amorphous InGaZnO4 surface with an OH density of 6.9 nm⁻², inhibitor layer of aniline (bound by aniline + OH* → C6H6N* + H2O), simulation cell cross-section 1.16 nm² by r2SCAN+rVV10 (remark: this method missed its lab check on layers' densities and losses; one patch of a glass that a learned potential made; sensitive to the site; the slab has a lower form) → reaction energy per additional molecule on increasing the coverage from 0 to 0.9 nm⁻² -0.31 eV, reaction energy per additional molecule on increasing the coverage from 0.9 to 1.7 nm⁻² -0.12 eV, reaction energy per additional molecule on increasing the coverage from 1.7 to 2.6 nm⁻² -0.08 eV, reaction energy per additional molecule on increasing the coverage from 2.6 to 3.4 nm⁻² 0.03 eV, reaction energy per additional molecule on increasing the coverage from 3.4 to 4.3 nm⁻² 0.30 eV, reaction energy per additional molecule on increasing the coverage from 4.3 to 5.2 nm⁻² 0.75 eV
Σ3 (111)[1-10] symmetric tilt grain boundary in diamond-cubic Si by DFT-PBEsol (remark: not checked against measurements) → grain-boundary energy, γGB 0.006 J/m2